Simulation summary

Task: estimate the MACE-MPA-0 (machine-learned potential) result for Rh2AlIn (Fm-3m) (1:1 superlattice).
Answer: enthalpy of formation -0.69 eV/atom

Task: estimate the DFT (PBEsol) result for Ta3Pt (Pm-3n).
Answer: enthalpy of formation -0.42 eV/atom

Task: estimate the MACE-MPA-0 (machine-learned potential) result for LaCeCu2Si2 (P-3m1) (1:1 superlattice).
Answer: elastic-constant Debye temperature T_D 288.5 K

Q: What does HSE06 hybrid DFT give for ZrCuGa (P63/mmc)?
A: The enthalpy of formation is -0.48 eV/atom.

Q: What does DFT-LDA give for VCrN (P-31m) (2 + 2 superlattice)?
A: The cell volume per atom is 9.5 Å3/atom.

Q: What does PET-OMAD-S (machine-learned potential) give for NbVReMoB4 (Amm2) (2:2 superlattice)?
A: The enthalpy of formation is -0.64 eV/atom.

Task: estimate the DFT (PBEsol) result for Co2Ni3Pt3Al4 (Pc) (2:2 superlattice).
Answer: enthalpy of formation -0.47 eV/atom

Q: What does RPA@r²SCAN give for InBr (indium monobromide) (Fm-3m) (remark: doubtful: it includes the strain energy of another functional's geometry)?
A: The enthalpy of formation is -0.80 eV/atom.
As measured, InBr (Cmcm) has a formation enthalpy of -175.3 kJ/mol (298 K).